Computed values

With PBE+D3, we obtain for cubic AlAs a bulk modulus K of 73 GPa. When AlAs (F-43m) is measured, the bulk modulus is 75.3 GPa.